DFT results

Task: estimate the HISS result for an O vacancy near the interface of amorphous HfO2 on monolayer MoS2 (5.2 Å into the amorphous HfO2 from interface 1, at a site bonded to 4 Hf) (remark: one site in one model; one charge is only metastable; a nearby site is lower; a lower state of another sort isn't counted; not converged with the cell's size; a lower structure may be missing; the same calculation in HSE06 missed its lab check).
Answer: transition level above valence band of monolayer MoS2 (+2/+1) 3.35 eV and transition level above valence band of monolayer MoS2 (+2/0) 3.07 eV